Calculated properties

Formula	Case	Functional	Remark	Result
IrF6(ads) → IrF5(ads) + F(ads) on Ir(211) at an Al precoverage of 3.7 nm⁻²	slab area 1.09 × 10⁻¹⁴ cm² per cell	harmonic transition-state theory on r2SCAN+rVV10//rev-vdW-DF2	the same calculation in rev-vdW-DF2 missed its lab check on clean surfaces' barriers; the surface itself rearranges; may be too fast, as any rise to the separated fragments isn't counted	log10 of the reaction probability per incident gas molecule at 300 °C 0.0
dissociation step *RhH(CO)4 → *RhH(CO)3 + *CO on O/Rh(111) with 7.9 O atoms per nm² already on the surface	slab area 1.01 × 10⁻¹⁴ cm² per cell	harmonic transition-state theory on r2SCAN+rVV10//rev-vdW-DF2	the same calculation in rev-vdW-DF2 missed its lab check on clean surfaces' barriers; the layer rearranges into a higher form than its reference, and a lower one may exist; the search may have missed a lower arrangement of the layer; no saddle, and the path may rise further; the slab's lower magnetic state isn't used; may be too fast, as any rise to the separated fragments isn't counted	log10 of the probability of reaction per impinging gas molecule at 300 °C, provided the layer does not block it 0.0